At the PBE level, MnCoTi₂O₆ in #146 (remark: not the ground state) shows a magnetization M of 0.73 Bohr magnetons per atom.